{"formula": "N4S4O2", "sg": "P21/c", "xc": "r²SCAN+rVV10", "volume [Å^3/atom]": 16}
{"formula": "fersmite (CaNb2O6)", "xc": "r²SCAN+rVV10", "ρ [g/cm³]": 4.79, "signed distance to the hull of all other phases (positive above) [meV per atom]": -36, "energy of cohesion [eV per atom]": 6.82, "experiment": "density = 4.72 g/cm³"}
{"formula": "cubic MgIr2Al", "sg": "Fm-3m", "case": "(331) facet", "xc": "r2SCAN", "work function Φ [eV]": 4.4}
{"formula": "trigonal Li5MgPb3", "sg": "P3m1", "xc": "r2SCAN", "E_form [eV per atom]": -0.3}